When a substitutional tantalum impurity at the hafnium site neighboring a substitutional sulfur impurity at the oxygen site in m-hafnia (charge 0, spin 1/2, on the O site with 3 Hf at a mean 2.08 Å, about C1 symmetry, nucleus: O with 1 Ta at 2.11 Å and 3 Hf at 2.14 to 2.25 Å, 2.11 Å from the atom with the most spin) is calculated with r²SCAN on HSE06 geometries, the integrated spin magnetization in the atom's Voronoi volume is 0.058 electrons.
We ran r²SCAN on HSE06 geometries on a substitutional iron impurity at the silicon site in 3C-silicon carbide (3C polytype, charge +2, spin 1, about Td symmetry, nucleus: C with 1 Fe at 1.91 Å and 3 Si at 1.92 Å, 1.91 Å from the atom with the most spin, mean of 4 alike) (remark: may be spin-contaminated) and found that its integrated spin magnetization in the atom's Voronoi volume is -0.064 electrons.
We ran HSE06 hybrid DFT on N on O's site next to Zr on Si's site in α-quartz SiO2 in P3221 (charge +2, spin 1/2, about C1 symmetry, nucleus: Si with 3 O at 1.58 to 1.69 Å and 1 N at 1.79 Å, 1.79 Å from the atom with the most spin) and found that its integrated spin magnetization in the atom's Voronoi volume is 0.011 electrons, its atomic s spin population ρ_s (PAW sphere) is -0.002 electrons, its net p-electron spin within the atom's projector augmented-wave sphere is -0.003 electrons and its integrated d spin density inside the atomic PAW sphere is 0.005 electrons.
We ran HSE06 hybrid DFT on a substitutional nickel impurity at the yttrium site in C-type yttria (charge 0, spin 1/2, on the Y site with 6 O at a mean 2.28 Å, about Ci symmetry, nucleus: Y with 6 O at 2.23 to 2.34 Å, 3.96 Å from the atom with the most spin, mean of 2 alike) and found that its integrated spin magnetization in the atom's Voronoi volume is 0.000 electrons and its net p-electron spin within the atom's projector augmented-wave sphere is -0.001 electrons.
We ran PBEsol on HSE06 geometries on a substitutional fluorine impurity at the oxygen site neighboring a substitutional fluorine impurity at the oxygen site in hexagonal germania (charge +1, spin 1/2, about C1 symmetry, nucleus: F with 1 Ge at 1.72 Å, part of the defect, 3.2 Å from the atom with the most spin) (remark: this charge is never the stable one) and found that its integrated spin magnetization in the atom's Voronoi volume is 0.001 electrons.
We ran PBEsol on HSE06 geometries on a substitutional nickel impurity at the titanium site in anatase titania in I41/amd (charge +1, spin 1/2, about Cs symmetry, nucleus: Ti with 6 O at 1.81 to 2.17 Å, 2.17 Å from the atom with the most spin) (remark: a lower, rearranged state exists) and found that its integrated spin magnetization in the atom's Voronoi volume is -0.013 electrons.
We ran r²SCAN on HSE06 geometries on a hydrogen interstitial neighboring a substitutional zirconium impurity at the lanthanum site in hexagonal lanthana in P-3m1 (charge +1, spin 1/2, about C1 symmetry, nucleus: Zr with 5 O at 2.05 to 2.22 Å and 1 H at 2.42 Å, part of the defect, 2.42 Å from the atom with the most spin) (remark: this charge is never the stable one) and found that its integrated spin magnetization in the atom's Voronoi volume is 0.279 electrons.
We ran HSE06 hybrid DFT on a copper interstitial in Si (silicon) (charge 0, spin 1/2, about Td symmetry, nucleus: Si with 4 Si at 2.36 to 2.39 Å and 1 Cu at 2.42 Å, 2.42 Å from the atom with the most spin, mean of 4 alike) (remark: probably depends on the cell's size) and found that its integrated spin magnetization in the atom's Voronoi volume is 0.016 electrons, its atomic s spin population ρ_s (PAW sphere) is 0.003 electrons, its net p-electron spin within the atom's projector augmented-wave sphere is -0.001 electrons and its integrated d spin density inside the atomic PAW sphere is 0.004 electrons.
We ran r²SCAN on HSE06 geometries on Ga on Zr's site in monoclinic ZrO2 in P21/c (charge 0, spin 1/2, about C1 symmetry, nucleus: O with 3 Zr at 2.05 to 2.20 Å, 2.73 Å from the atom with the most spin) (remark: a lower, rearranged state exists) and found that its integrated spin magnetization in the atom's Voronoi volume is 0.064 electrons.
When a substitutional zirconium impurity at the aluminum site neighboring a substitutional calcium impurity at the aluminum site in alpha-aluminum oxide in R-3c (charge -1, spin 1/2, about C3 symmetry, nucleus: O with 3 Al at 1.82 to 1.97 Å and 1 Zr at 2.08 Å, 2.08 Å from the atom with the most spin, mean of 3 alike) is calculated with r²SCAN on HSE06 geometries, the integrated spin magnetization in the atom's Voronoi volume is 0.037 electrons.
We ran DD-PBE0 on HSE06 geometries on a substitutional magnesium impurity at the silicon site neighboring a substitutional boron impurity at the silicon site in β-silicon nitride (charge 0, spin 1/2, about C1 symmetry, nucleus: Si with 4 N at 1.63 to 2.03 Å, 2.74 Å from the atom with the most spin) and found that its integrated spin magnetization in the atom's Voronoi volume is 0.022 electrons.
When a substitutional iron impurity at the indium site in InP (indium(III) phosphide) (charge -1, spin 2, about D2d symmetry, nucleus: In with 4 P at 2.54 to 2.57 Å, 4.13 Å from the atom with the most spin, mean of 8 alike) is calculated with HSE06 hybrid DFT, the integrated spin magnetization in the atom's Voronoi volume is 0.007 electrons, the atomic s spin population ρ_s (PAW sphere) is 0.002 electrons, the net p-electron spin within the atom's projector augmented-wave sphere is 0.004 electrons and the integrated d spin density inside the atomic PAW sphere is 0.002 electrons.
We ran r²SCAN on HSE06 geometries on substitutional copper in Ge (germanium) (at the measured lattice, charge -1, spin 1, about C3v symmetry, nucleus: Ge with 4 Ge at 2.45 Å, 6.2 Å from the atom with the most spin, mean of 3 alike) (remark: the ground state is unsure; probably depends on the cell's size; sensitive to the k-mesh) and found that its integrated spin magnetization in the atom's Voronoi volume is 0.019 electrons.
When a substitutional chromium impurity at the aluminum site in AlN (aluminum nitride) (charge -2, spin 5/2, about C3v symmetry, nucleus: Cr with 4 N at 2.13 to 2.15 Å, part of the defect and with the most spin) is calculated with DD-PBE0 on HSE06 geometries, the integrated spin magnetization in the atom's Voronoi volume is 4.205 electrons.
We ran PBEsol on HSE06 geometries on Al on Hf's site next to W on Hf's site in HfZrO4 in Pc (polar orthorhombic phase, Hf and Zr in alternate (001) planes, charge -2, spin 3/2, about C1 symmetry, nucleus: Zr with 7 O at 2.04 to 2.24 Å, 3.39 Å from the atom with the most spin) and found that its integrated spin magnetization in the atom's Voronoi volume is 0.017 electrons.
When a hydrogen interstitial neighboring a substitutional silicon impurity at the gallium site in GaP (gallium(III) phosphide) (charge +1, spin 1/2, about C3v symmetry, nucleus: P with 1 Si at 2.24 Å and 3 Ga at 2.38 to 2.41 Å, 4.31 Å from the atom with the most spin, mean of 3 alike) is calculated with r²SCAN on HSE06 geometries (remark: this charge is never the stable one), the integrated spin magnetization in the atom's Voronoi volume is 0.021 electrons.
When a substitutional lanthanum impurity at the hafnium site neighboring a substitutional aluminum impurity at the silicon site in HfSiO4 (hafnium orthosilicate) in I41/amd (charge -1, spin 1/2, about C1 symmetry, nucleus: La with 8 O at 2.30 to 2.48 Å, part of the defect, 4.8 Å from the atom with the most spin) is calculated with HSE06 hybrid DFT, the integrated spin magnetization in the atom's Voronoi volume is 0.006 electrons, the atomic s spin population ρ_s (PAW sphere) is 0.001 electrons, the net p-electron spin within the atom's projector augmented-wave sphere is 0.005 electrons, the integrated d spin density inside the atomic PAW sphere is 0.001 electrons and the f-projected spin magnetization within the atom's PAW sphere is 0.001 electrons.
When a lithium interstitial neighboring a substitutional cadmium impurity at the gallium site in GaN (gallium(III) nitride) (charge +1, spin 1/2, about Cs symmetry, nucleus: Cd with 4 N at 2.10 to 2.21 Å and 1 Li at 2.40 Å, part of the defect, 2.19 Å from the atom with the most spin) is calculated with r²SCAN on HSE06 geometries, the integrated spin magnetization in the atom's Voronoi volume is 0.027 electrons.
We ran PBEsol on HSE06 geometries on a substitutional silver impurity at the tin site in rutile stannic oxide (charge 0, spin 1/2, about C2h symmetry, nucleus: Sn with 6 O at 2.02 to 2.07 Å, 3.21 Å from the atom with the most spin, mean of 2 alike) and found that its integrated spin magnetization in the atom's Voronoi volume is 0.001 electrons.